Formula  Space group  Case  Method  Remark  Electronic density of states near the Fermi level (within about 0.4 eV) [states/eV per atom]
ordered Sc1.5In0.5N  P63/mmc  point defect As_{N}, substitution level 1/12  HISS  doubtful  0.258